{"compound": "LaPtSbO6", "space_group": "P312", "system": "neutral Pt vacancy, 54-atom cell", "method": "PBEsol", "net spin magnetic moment per cell [μB]": 4, "largest local spin magnetic moment μ_spin [μB]": 0.331}
{"compound": "Mg8S6TeSe", "space_group": "No. 121", "method": "HLE16", "calculated E_g [eV]": 3.72}
{"compound": "CuBC4N4", "space_group": "No. 215", "system": "Br incorporated on the N sublattice, 1 of 16 replaced", "method": "vdW-DF-C09", "remark": "doubtful: it includes the strain energy of another functional's geometry", "ΔE_sub [eV]": 2.85}
{"compound": "NiCo2Se4 (010)", "space_group": "No. 12", "system": "3.5 Å thick", "method": "r²SCAN", "calculated E_g [eV]": 0.00}
{"compound": "MgSc2In", "space_group": "Pmmm", "system": "(110) surface, 5.2 Å film", "method": "vdW-DF-cx", "remark": "doubtful: it includes the strain energy of another functional's geometry", "specific surface energy [J m-2]": 1.34}
{"compound": "Zr3Nb2Sn3", "space_group": "No. 193", "system": "neutral vacancy on the Sn sublattice, 32-atom cell, chemical potentials of the pure elements", "method": "TM", "remark": "doubtful: it includes the strain energy of another functional's geometry", "formation energy [eV]": 4.43}
{"compound": "YScTi2O7", "space_group": "No. 5", "system": "N incorporated on the O sublattice (site 3 of 4), N doping level: 4.76%", "method": "BEEF-vdW", "net spin magnetic moment per cell [μB]": 1, "largest local spin magnetic moment μ_spin [μB]": 0.542}
{"compound": "Cs2MgMnF6", "space_group": "No. 123", "method": "SevenNet-0+D3(BJ) (machine-learned potential)", "G_Hill [GPa]": 30.01, "isotropic Young's modulus in the Voigt–Reuss–Hill (VRH) scheme [GPa]": 77.16, "elastic stiffness c11 [GPa]": 103.5, "elastic stiffness c12 [GPa]": 34.92, "elastic stiffness c13 [GPa]": 42.52, "elastic stiffness c33 [GPa]": 92.50}
{"compound": "CaY2ZrP4", "space_group": "P2/m", "system": "neutral Zr-on-Ca antisite, 32-atom cell", "method": "r²SCAN+D3(BJ)", "electronic DOS in a window of about ±0.4 eV centered on the Fermi energy [states/eV per atom]": 0.168}
{"compound": "V2IrTe6 (010)", "space_group": "No. 12", "system": "5.9 Å thick", "method": "HSE06", "remark": "doubtful: a missing or small moment may come from starting with too little spin, or none", "largest local spin magnetic moment μ_spin [μB]": 0.009}
{"compound": "La2Pd2In (100)", "space_group": "No. 127", "system": "11.7 Å thick", "method": "r²SCAN+SOC", "electronic DOS in a window of about ±0.2 eV centered on the Fermi energy [states/eV per atom]": 0.658}
{"compound": "LaNb2Al4 (100)", "space_group": "No. 139", "system": "14.0 Å thick", "method": "HSE06", "electron work function [eV]": 4.29}
{"compound": "VCo2Ni (0001)", "space_group": "No. 166", "system": "12.0 Å thick", "method": "PBEsol+DMFT", "max. long-lived d moment (PM state) [μB]": 0.473, "largest instantaneous d-electron local moment [μB]": 2.002, "quasiparticle mass enhancement": 1.672}
{"compound": "Au3Ag9Sn4", "space_group": "No. 156", "method": "r²SCAN", "enthalpy of formation [eV per atom]": 0.12}
{"compound": "Ti3Cr2N5 (001)", "space_group": "No. 71", "system": "21.9 Å thick", "method": "r²SCAN", "electronic DOS in a window of about ±0.2 eV centered on the Fermi energy [states/eV per atom]": 0.346, "spin polarization ratio near the Fermi energy [%]": -14.58, "largest local spin magnetic moment μ_spin [μB]": 2.650}
{"compound": "cubic CaZrF6", "space_group": "Fm-3m", "system": "(001) surface, 4.3 Å film", "method": "PBEsol", "ionization potential (IP) [eV]": 8.85}
{"compound": "Sc3Ni2Ga (101)", "space_group": "No. 123", "system": "12.0 Å thick", "method": "r²SCAN", "electronic DOS in a window of about ±0.2 eV centered on the Fermi energy [states/eV per atom]": 0.581}
{"compound": "ordered Mg1.5Zn1.5La (11-20)", "space_group": "No. 160", "system": "10.0 Å thick", "method": "r²SCAN", "specific surface energy [J m-2]": 0.94}
{"compound": "CsCrSe2", "space_group": "No. 160", "method": "r²SCAN", "bulk modulus B [GPa]": 47}
{"compound": "AlNbO4 (100)", "space_group": "No. 109", "system": "9.7 Å thick", "method": "HSE06", "calculated smallest valence-to-conduction band gap at the same k-point [eV]": 3.445}
{"compound": "Zr3Fe2Cu", "system": "(110) surface slab, approximately 9 Å thick, with Zn on the outermost Cu sites", "method": "PBEsol", "average nearest-neighbour interatomic distance [Å]": 2.597, "geometric thickness (center to center of the outermost atoms) [Å]": 6.790, "distance from a substituent to the closest unsubstituted atom of the slab [Å]": 2.802}
{"compound": "La5Ir2Sn", "space_group": "No. 69", "method": "PBEsol", "electronic DOS in a window of about ±0.4 eV centered on the Fermi energy [states/eV per atom]": 0.940}
{"compound": "Zr3TiV8N4", "space_group": "I4mm", "method": "PET-OMat-S (machine-learned potential)", "G_Hill [GPa]": 75.14, "isotropic Young's modulus in the Voigt–Reuss–Hill (VRH) scheme [GPa]": 199.7, "highest zone-center phonon frequency of the computed cell [cm-1]": 564.7, "ΔE_mix vs. P4/nmm TiV2N and P4/nmm ZrV2N [meV/atom]": 18.79, "Poisson's ratio (Voigt–Reuss–Hill average)": 0.329, "longitudinal wave speed c_L in a polycrystal [km/s]": 6.825}
{"compound": "Sr2Ca3LaTe6", "space_group": "No. 12", "system": "neutral La-on-Sr antisite defect, 36-atom cell, chemical potentials of the pure elements", "method": "WC", "remark": "doubtful: it includes the strain energy of another functional's geometry", "formation energy [eV]": 0.78}
{"compound": "Sc4NbCo5 (110)", "space_group": "No. 123", "system": "8.7 Å thick", "method": "HSE06", "electron work function [eV]": 4.16}
{"compound": "VRh", "space_group": "P4/mmm", "system": "(110) surface, 9.5 Å film", "method": "vdW-DF", "remark": "doubtful: it includes the strain energy of another functional's geometry", "specific surface energy [J m-2]": 2.40}
{"compound": "Mg4Pd2Sn5", "space_group": "No. 10", "system": "Ga incorporated on the Sn sublattice (site 2 of 3), 1 of 15 replaced", "method": "r²SCAN", "remark": "doubtful", "ΔE_sub [eV]": -0.01}
{"compound": "K3WS4 (001)", "space_group": "No. 217", "system": "19.0 Å thick", "method": "r²SCAN+SOC", "remark": "doubtful", "electronic DOS in a window of about ±0.2 eV centered on the Fermi energy [states/eV per atom]": 0.744}
{"compound": "Au13Cu2", "space_group": "No. 2", "system": "Zn incorporated on the Au sublattice (site 6 of 7), 1 of 26 replaced", "method": "r²SCAN+SOC", "electronic DOS in a window of about ±0.4 eV centered on the Fermi energy [states/eV per atom]": 0.284}
{"compound": "Ni2AuIn2", "space_group": "No. 156", "system": "neutral vacancy on the Ni sublattice (next to 4 Au, 4 In and 3 Ni), 30-atom cell, chemical potentials of the pure elements", "method": "r²SCAN", "formation energy [eV]": 0.43}
{"compound": "Co3Ag2Al", "space_group": "C2/m", "system": "(100) surface, 8.1 Å film", "method": "WC", "remark": "doubtful: it includes the strain energy of another functional's geometry", "specific surface energy [J m-2]": 2.04}
{"compound": "Sc6FeZn5 (001)", "space_group": "No. 71", "system": "13.7 Å thick", "method": "HSE06", "electron work function [eV]": 3.80}